## a-InGaZnO₄ at a low density of 5.53 g/cm³, metal with a share of the trapped electrons at interstitial H (charge -1; with two electrons trapped on metals)
LAK ΔSCF on r2SCAN geometries results
remark: not checked against measurements; a learned potential made the glass; some sites may ionize in a larger cell; some sites aren't minima in HSE06; most sites include a lasting rearrangement of the glass; most sites are probably less stable than at charge +1
In 3d ΔBE spread (1σ over the 38 selected sites that are In): 0.27 eV

## amorphous-phase In₂O₃, nearest metal to an H on metal at an O vacancy holding two H (charge +2)
LAK ΔSCF on r2SCAN geometries results
remark: not checked against measurements; a learned potential made the glass
In 3d ΔBE spread (1σ over the 4 selected sites that are In): 0.17 eV